DFT-r2SCAN gives H-doped Σ3 (111)[1$\bar{1}$0] symmetric tilt grain boundary in bcc W (most energetically favourable site, 1 impurity atom per 0.70 nm²) a minimum H-W distance from the solute of 2.00 Å, a net Bader charge of the H solute of -0.44 e and a V$_{Vor}$(H solute) of 11.2 Å3.